Computed values

compound, case, theory, remark, segregation energy from the same defect in bulk CuAl2 (negative if bound) [eV]
diffusion of the pair of substitutional Cl and a vacancy on Al sites along the (112)[1-10] symmetric tilt grain boundary in θ-CuAl2, -, r2SCAN, not checked against measurements, -0.98
diffusion of the interstitial B along the coincidence interface of Al-terminated θ-CuAl2(001) with O-terminated α-quartz SiO2(0001), "commensurate 3:5 interface supercell, rotated 15°, SiO2 strained 3.5%/-0.4%", r2SCAN, this method missed its lab check; an idealized interface; some host atoms leave their sites in the lowest form, -0.96